Simulation summary

* Al₇BN₈ (Cm), substitutional platinum impurity at the boron site (Pt(B)), ordered phase of the alloy, optimal growth conditions for incorporation, chemical potentials of -0.25 eV (Pt) and -1.72 eV (B) relative to their elemental references: r2SCAN with HSE06 band edges (remark: the host itself is unstable; the chemical potentials are unsure; not converged with the cell's size; an unsure finite-size correction; not checked against measurements) formation energy with Fermi level at valence band top (charge +3) 0.79 eV
* clean monoclinic HfO₂(1̄11) substrate after CF₃COOH adsorption, undissociated, 0.76 molecules/nm²: r2SCAN+rVV10 (remark: at best metastable, as a reacted form is lower in r2SCAN+rVV10; a bond of the surface opens) net Bader charge on the adsorbate -0.17 e, vacuum level shift on adsorption 0.41 eV
* Si₂N₂O (disilicon dinitride oxide) (Cmc2₁), substitutional chromium impurity at the silicon site (Cr(Si)), charge -2, spin 2, about C1 symmetry, nucleus: Si with 1 O at 1.64 Å and 3 N at 1.65 to 1.74 Å, 2.97 Å from the atom with the most spin: DD-PBE0 on HSE06 geometries net spin on the atom (in its Voronoi cell) 0.013 electrons
* H-terminated diamond(111), with one H on each top C atom, ordered monolayer of the alkene C20H40 (C-H* + R-CH=CH2 → C-CH2CH2R*, R = octadecyl), 5.21 molecules/nm², 2 per cell: r2SCAN+rVV10 on rev-vdW-DF2 geometries (remark: this kind of calculation missed its lab check; such changes were mostly too negative) change in work function on coating (the step in the vacuum level, with no band bending) -0.42 eV
* OH-terminated anatase TiO₂(001) (4.7 terminal OH nm⁻²), surface Ti atom (bonded to 6 O; 1.5 Å below the adsorbate-free surface's top heavy atom) beside intact adsorbed SiCl4, adsorbate coverage of 0.78 per nm²: PBEsol ΔSCF on r2SCAN+rVV10 geometries (remark: its lab check passed, but had no case like this; the real surface's full reconstruction is left out; less sure, as electrons probably drifted into a level that the hole pulls down; less sure for a transition metal in a compound) core-level Ti 2p3/2 binding-energy shift (relative to the substrate's own line) -0.14 eV
* non-crystalline In–Ga–Zn oxide with [In]:[Ga]:[Zn] = 1:4:1, O atom (bonded to 2 Ga and 1 Zn; 3.61 Å from the defect) at an O vacancy holding two H (charge 0; as two H on metals; the missing O was bonded to 2 Ga and 1 Zn; nearest metals Ga at 1.8 Å, Ga at 2.4 Å, Zn at 2.6 Å, Ga at 3.0 Å and Ga at 3.6 Å): LAK on r2SCAN geometries (remark: such values missed their lab check; a learned potential made the glass; includes a lasting rearrangement of the glass) quadrupole coupling C_Q of ¹⁷O 5.16 MHz
* alpha-alumina (R3̄c), carbon–lanthanum defect pair (C(Al)–La(Al)), charge +2, spin 1/2, about C1 symmetry, nucleus: Al with 6 O at 1.84 to 1.97 Å, 3.75 Å from the atom with the most spin: HSE06 net spin on the atom (in its Voronoi cell) 0.014 electrons, net s spin on the atom (in its PAW sphere) 0.002 electrons, net p spin on the atom (in its PAW sphere) 0.008 electrons, net d spin on the atom (in its PAW sphere) 0.006 electrons
* grain boundary diffusion of N along the Σ5 (210)[001] symmetric tilt grain boundary in fcc Ag: PBEsol (remark: the same calculation in r2SCAN missed its lab check) segregation energy from its most stable site in bulk Ag (negative if bound) -0.55 eV